Computed values

formula  symmetry  functional  phonon-limited electrical resistivity at room temperature in the lowest-resistivity direction [micro-ohm cm]  ratio of the largest to the smallest principal resistivity  Ziman resistivity ρe-ph at T = 77 K [micro-ohm cm]  relative temperature coefficient of the electron-phonon resistivity, d(ln ρ)/dT, at room temperature [% per K]  electron momentum relaxation time at room temperature (Drude model) [fs]  DFT-PBEsol intraband plasma frequency [eV]
Ir2Ru3V  P-62m, no. 189  DFT (PBEsol)  14.59  1.01  1.63  0.381  14.7  4.76
Sc11Tl2B20  P-6m2  DFT (PBEsol)  9.88  5.43  1.31  0.471  15.4  4.84